Computed values

## HfSe3TeZr [P3m1, trigonal], uniaxial strain ε = -1.5% along [1-100]
DFT-PBEsol results
average DOS within approximately ±0.2 eV of the Fermi level: 0.195 states/eV per atom

## Al3N7Sc4 [R3m, rhombohedral]
GW (G₀W₀@r2SCAN) results
calculated band gap: 1.34 eV